{"compound": "Na4FeO3", "space_group": "Cm", "method": "DFT (r2SCAN)", "net magnetization [μB per atom]": 0.00}
{"compound": "Ca2LaLuO5", "space_group": "R3m", "method": "DFT (r2SCAN)", "crystal density [g/cc]": 6.03, "cohesive energy (E_coh) [eV/atom]": 6.37}
{"compound": "SrSiB₂O₆", "space_group": "#40", "method": "DFT (PBE)", "ΔHf [eV/atom]": -2.65}
{"compound": "lithium manganese phosphide Li₂MnP", "space_group": "#129", "method": "DFT (r2SCAN)", "ΔHf [eV/atom]": -0.54}
{"compound": "LiAgIn2Te4", "space_group": "Pc", "method": "hybrid DFT (HSE06)", "calculated smallest direct gap [eV]": 1.68}
{"compound": "LuOBr", "space_group": "#166", "method": "DFT (PBE)", "ΔHf [eV/atom]": -2.84}
{"compound": "iron rhodium arsenide FeRhAs", "space_group": "#62", "method": "DFT (PBE)", "ΔHf [eV/atom]": -0.17}
{"compound": "cobalt nickel silicide CoNiSi", "space_group": "#62", "method": "DFT (r2SCAN)", "maximum local moment m_max [Bohr magnetons]": 0.56, "magnetisation μ0M [T]": 0.24, "modulus of the electron spin polarization P(EF) [%]": 37, "energetic preference for ferromagnetism over the lowest-lying alternative ordering [meV per magnetic atom]": 7}
{"compound": "Ca2W2Si2C", "space_group": "I4/mmm", "method": "DFT (r2SCAN)", "net magnetization [μB per atom]": 0.00}
{"compound": "lithium calcium yttrium fluoride LiCaYF₆", "space_group": "#143", "method": "the RPA on formation and cohesion (on PBEsol's orbitals)", "energy of formation from the elements within the RPA [eV/atom]": -3.97, "E_coh (RPA) [eV/atom]": 5.15}
{"compound": "lithium magnesium phosphide LiMgP", "space_group": "#215", "method": "r2SCANh", "calculated smallest direct gap [eV]": 2.47, "crystal density [g/cc]": 1.90, "energy relative to competing phases [meV atom⁻¹]": 21}
{"compound": "K2MgF4", "space_group": "I4/mmm", "method": "r2SCAN+rVV10", "modulus of rigidity [GPa]": 29, "E [GPa]": 74}